We ran DFT-r2SCAN on MgAg2Zn9 (P6/mmm) and found that its imaginary part of the dielectric constant due to interband transitions at 0.5 eV is 70, its imaginary part of the dielectric constant due to interband transitions at 0.75 eV is 56, its imaginary part of the dielectric constant due to interband transitions at 1 eV is 55, its imaginary part of the dielectric constant due to interband transitions at 1.25 eV is 44, its imaginary part of the dielectric constant due to interband transitions at 1.5 eV is 35 and its imaginary part of the dielectric constant due to interband transitions at 2 eV is 29. When Tb2Ir3Ge5 (Ibam, no. 72) is calculated with DFT-r2SCAN, the average atomic basin volume of terbium from Bader analysis is 16.7 Å^3, the average atomic basin volume of iridium from Bader analysis is 22.0 Å^3 and the average atomic basin volume of germanium from Bader analysis is 16.0 Å^3. We ran DFT-r2SCAN on SrMg2Ge2 (I4/mmm, no. 139) and found that its unscreened plasma frequency is 2.79 eV, its √⟨v_F²⟩ is 5.58 ×10⁵ m/s, its ρλ is 36.9 ×10⁻¹⁶ Ω m², its smallest intraband plasma frequency is 2.75 eV, its ωp,max is 2.88 eV and its resistivity × MFP along the best axis is 32.8 ×10⁻¹⁶ Ω m². We ran DFT-r2SCAN on CaMgCu4 (F-43m) and found that its DOS at the Fermi level is 0.55 per eV per atom.